Simulation summary

* extra Ga atom in borosilicate glass with four B to 15 Si, total charge +1, sample mean over the set of cells: HSE06 on r2SCAN geometries (remark: not checked against measurements; the glass is a bond-switching model; a lower path may be missing) diffusion barrier for 10 Å of travel starting at the global-minimum site 0.67 eV